First-principles data

According to r2SCAN, YSc2In2N5 (space group R3m) has a volume of 12.6 Å³/atom.

According to r2SCAN, FeCdGa5 (space group Ama2) has a density of states within about 0.4 eV of the Fermi level of 0.356 states/eV per atom.

According to PBEsol, In2PAs (space group P-4m2) has a transverse speed of sound in a polycrystal of 2.364 km/s and an elastic Debye temperature of 262.5 K.

At the r2SCAN level, Rb2PbGe2Te4 (space group C2/m) shows a mean electron effective mass of 0.24 m_e.

According to r2SCAN, Cd3Zn3Se5Te (space group P3m1) has a volume of 26.8 Å³/atom.

According to AM05, Co2NiSi2 (space group R3m) (remark: doubtful: it includes the strain energy of another functional's geometry) has a formation energy of -0.57 eV/atom.

According to vdW-DF-cx, MgHgZnSe3 (space group P63mc) (at 6 GPa) has a mean electron effective mass of 0.07 m_e.

According to r²SCAN+D3(BJ), CHP5O3 (space group Cc) has a volume of 14.2 Å³/atom.

At the PBEsol level, MgYRh2Sn2 (space group P-3m1) shows a bulk modulus of 99 GPa.

At the PBEsol level, YScSn6 (space group P4/mmm) shows a volume of 24.4 Å³/atom.

According to MACE-MPA-0 (machine-learned potential), YCO (space group C2/m) has a volume of 14.6 Å³/atom.

According to Tersoff (force field), GeSi5 (space group P-3m1) has a volume of 20.4 Å³/atom.

At the MACE-MPA-0 (machine-learned potential) level, WP (space group Fm-3m) shows a formation energy of 0.45 eV/atom.

According to PBEsol+D3, C22H4F8O2 (space group P-1) (at 2 GPa) has a computed band gap of 1.57 eV.

According to r2SCAN, W5Ge (space group Cmmm) (lattice fixed to that of V5Ge) has a mean distance to the nearest neighbour of 2.569 Å and a mean distance from the W site to its first shell of neighbours of 2.745 Å.

At the HSE12 level, Ag2ReCl6 (silver hexachlororhenate) (space group Fm-3m) shows a largest spin moment on one atom of 2.673 μB and a median energy of the optical transitions of 9.235 eV.

According to LDA, Sn2BAs (space group Cmcm) has a density of states within about 0.2 eV of the Fermi level of 0.430 states/eV per atom.

At the HSE06 level, Au2InSn4 (space group R-3m) shows a computed band gap of 0.00 eV.

At the PET-MAD-S 1.6 (machine-learned potential) level, Hg5Se4Te (space group R3m) (+1.5% biaxial strain in the (0001) plane) shows an energy relative to the unstrained cell of 3.221 meV/atom and a mean in-plane stress, positive in tension of 1.118 GPa.

At the BLYP level, Mn2CoN (space group P-6m2) (on the lattice of Mn2IrN) shows a net magnetic moment of 0.69 μB/atom.

At the PBEsol level, CrAs2 (space group Pnn2) (at 5 GPa) shows a computed band gap of 0.00 eV.

According to HSE06, Ga3AlAs3Sb (space group R3m) has a computed band gap of 0.68 eV.

According to HSE06, Sr2Zn2As3 (space group C2/m) (-2.4% biaxial strain in the (001) plane) has a computed band gap of 0.59 eV.

At the PBEsol level, CoNi2In (space group I-4m2) shows a density of states within about 0.2 eV of the Fermi level of 1.267 states/eV per atom, a mean Fermi velocity of 1.828 10⁵ m/s, a spin polarisation near the Fermi level of -69.99 % and a largest spin moment on one atom of 1.189 μB.